compound & space group & theory & average spacing between adjacent layers [Å] \\
\hline
SrMg₂I₆ & C2/m, monoclinic & HSE06+D3 & 7.187 \\
Bi₂In₃SbTe₉ & Cm, monoclinic & HSE06+D3 & 10.29 \\
Pt₅Se₉Te & Cm, monoclinic & r²SCAN+D3(BJ) & 5.210 \\
Sn₂WMo₂S₁₀ & Cm, monoclinic & HSE06+D3 & 6.212 \\
NbVS₅ & P2₁/m, monoclinic & r²SCAN+D3(BJ) & 7.961 \\
NbMoS₂Se₂ & Cm, monoclinic & r²SCAN+D3(BJ) & 6.144 \\
AsSBr & P21/m & HSE06+D3 & 6.289 \\
WMo₂Se₄Te₂ & Cm, monoclinic & r²SCAN+D3(BJ) & 6.724 \\
CoSeBr & C2/m, monoclinic & r²SCAN+rVV10 & 5.870 \\
ScBr₂I & C2/m, monoclinic & HSE06+D3 & 6.707 \\
VSnS₄ & C2/m, monoclinic & rVV10 & 5.636 \\
Sc₂STe₂ & Cm, monoclinic & r²SCAN+D3(BJ) & 9.856 \\
TiMoSe₄ & C2/m, monoclinic & r²SCAN+D3(BJ) & 6.383 \\
TiMn₂S₆ & C2/m, monoclinic & r²SCAN+rVV10 & 5.832 \\
WMoS2Te2 & P2/m & HSE06+D3 & 6.670 \\
HfZrVS₆ & Cm, monoclinic & r²SCAN+D3(BJ) & 5.785 \\
HfTiSe₄ & C2/m, monoclinic & r²SCAN+D3(BJ) & 6.112 \\
Ga3TeSeS & Cm & HSE06+D3 & 8.414 \\
SnPtS3Se & Cm & r²SCAN+D3(BJ) & 5.750 \\
W₂Mo₃S₆Se₄ & Cm, monoclinic & r²SCAN+D3(BJ) & 6.343 \\
Hf₃Zr₂S₂Se₈ & Cm, monoclinic & r²SCAN+D3(BJ) & 6.150 \\
Hf2SSe3 & P21/m & r²SCAN+D3(BJ) & 6.156 \\
Hf₃ZrTiSe₁₀ & Cm, monoclinic & HSE06+D3 & 6.297 \\
Sb₄SSeTe₄ & Cm, monoclinic & r²SCAN+D3(BJ) & 9.977 \\